Ta6Mo5Co in Immm, orthorhombic
functional: HISS
mean density of states in a window of roughly ±0.4 eV centred on EF: 0.462 states/eV per atom